With DFT-r2SCAN, we obtain for the (001) face of orthorhombic TaW2 (#69) (20.4 Å thick layer) a work function φ of 4.93 eV.

Calculations on tetragonal NaGaTe2 (#140) with PET-MAD-S 1.6 (machine-learned potential) yield a bulk modulus K of 25 GPa.

With HSE06@PBE, we obtain for CaCd2As2 (P-3m1) a computed minimum direct band gap of 0.806 eV.

With DFT-HSE06, we obtain for a Si dopant on a B site (SiB) in a sheet of boron nitride (BN) (1-in-16 replacement) (remark: doubtful) an electron affinity of 2.40 eV.

With DFT-PBE, we obtain for a Ni dopant on a Cu site (NiCu) in orthorhombic MgCuP (#62) (1-in-8 replacement) a substitutional energy of -0.37 eV.

Calculations on a neutral vacant Si site (VSi) (next to 3 Mo, 5 Si and 2 W) in orthorhombic W2MoSi6 (#69) (supercell size: 27 atoms) with DFT-PBEsol yield a DOS near EF (about ±0.4 eV) of 0.344 states/eV per atom.

With HSEsol, we obtain for a (110)-oriented film of indium arsenide (InAs) (thickness ~9 Å, P replacing the outermost As atoms) an ionisation energy of 5.55 eV.

With DFT-PBE, we obtain for the (11-20) face of hexagonal molybdenum phosphide (MoP) (#187) (11.4 Å thick layer) an E_surf of 2.35 J/m2.

Calculations on PrCoMnSi2 (I-4m2) with PET-OMat-S (machine-learned potential) yield a bulk modulus K of 108 GPa.

With DFT-r2SCAN, we obtain for the (11-20) face of B4 magnesium selenide (4.2 Å thick layer) an ionisation energy of 6.67 eV.

Calculations on the neutral B interstitial (B_i) in spinel tricobalt tetroxide (supercell size: 28 atoms) with DFT-PBE yield a net spin magnetization integrated over the cell of 5.04 μ_B and a largest atomic spin magnetic moment of 2.243 μ_B.

Calculations on the (010) face of monoclinic HfZr5N6 (#12) (4.8 Å thick layer) with DFT-PBEsol yield a DOS near EF (about ±0.2 eV) of 0.655 states/eV per atom.

With MACE-MPA-0 (machine-learned potential), we obtain for tetragonal BaAl4 (#139) an E_f of -0.24 eV per atom. In the lab, it shows a formation enthalpy of -28 kcal/mol (298 K).

Calculations on orthorhombic Lu3NbO7 (#63) with DFT-PBE yield an average volume per atom of 12.5 Å³/atom.

With DFT (LDA), we obtain for the (0001) face of α-gallium(III) oxide (4.5 Å thick layer) (remark: doubtful: it includes the strain energy of another functional's geometry) an E_surf of 1.52 J/m2.

With PW91, we obtain for the (0001) face of hexagonal NaMo3Se3 (#176) (8.9 Å thick layer) an ionisation energy of 4.30 eV.

Calculations on SrPbTi2O6 (I-42m) with RPBE (remark: doubtful) yield a harmonic average of the effective mass of holes over crystal directions of 1.456 m₀ and a frequency of the highest optical mode at Γ in the computed cell of 759.0 1/cm.

With MACE-MPA-0 (machine-learned potential), we obtain for a neutral vacant Ge site (VGe) (site 3 of 6) in orthorhombic SnGe3Si3 (#44) (28-atom cell, μi = μi(pure element)) a defect formation energy of 2.43 eV.

With DFT-r2SCAN, we obtain for monoclinic CoGe (C2/m) (remark: doubtful: it includes the strain energy of another functional's geometry) an E_f of -0.05 eV per atom.

Calculations on a (10-10)-oriented film of tantalum nitride (TaN) (thickness ~8 Å, Nb replacing the outermost Ta atoms) with DFT-PBE yield a work function φ of 4.01 eV.

With DFT-PBEsol, we obtain for a neutral vacant P site (VP) in trigonal Al2PAs (#156) (36-atom cell, μi = μi(pure element)) a defect formation energy of 3.89 eV.

Calculations on a Se dopant on a F site (SeF) (next to 2 Cs and 4 Rb) in orthorhombic Cs2RbF3 (#69) (-1.2% biaxial strain in the (110) plane (cubic {100}), 1 in 15 substituted) with PBE0@PBE yield a computed largest eigenvalue gap in the neighborhood of the Fermi level of 3.102 eV, a computed E_LUMO − E_HOMO of 2.530 eV, a net spin magnetization integrated over the cell of 1 μ_B and a largest atomic spin magnetic moment of 0.354 μ_B.

With DFT-PBEsol, we obtain for a neutral vacant Zr site (VZr) in rhombohedral Zr2Ta3 (#166) (supercell size: 35 atoms) a mean outward NN displacement Δr around the defect of -0.171 angstrom and a maximum host-atom displacement of 1.044 angstrom.

Calculations on a neutral vacant C site (VC) in hexagonal YbC6 (#194) (C-rich case, periodic cell with 56 atoms) with RPBE (remark: doubtful: it includes the strain energy of another functional's geometry) yield a defect formation energy of 3.60 eV.